DFT results

According to optB88-vdW, silicon at the nitrogen position in AcN in P6$_{3}$mc (x_Si = 16.7%) (remark: doubtful: a missing or small moment may come from starting with too little spin, or none) has a density of states within about 0.4 eV of the Fermi level of 0.667 states/eV per atom.
At the DFT-PBE level, a neutral B interstitial in TaNbN2 in P-3m1 (under +1.2% of biaxial strain in the (0001) plane, 32-atom cell) shows a density of states within about 0.4 eV of the Fermi level of 0.230 states/eV per atom.